Simulation summary

Within r2SCAN, the (101) surface of NaFeP (P4/nmm) (6.5 Å film) (remark: doubtful: it includes the strain energy of another functional's geometry) is found to have a surface energy σ of 1.0 J/m^2. The (110) surface of Rh5Cu (P4/mmm) (5.7 Å film) was studied in r2SCAN+rVV10+SOC, where its surface energy σ equals 2.9 J/m^2.